formula & symmetry & case & functional & electronic DOS in a window of about ±0.4 eV centered on the Fermi energy [states/eV per atom] \\
\hline
MgAl & R$\bar{3}$m, #166 & In dopant on an Al site, substituted fraction x = 1/16 & r2SCAN & 0.408 \\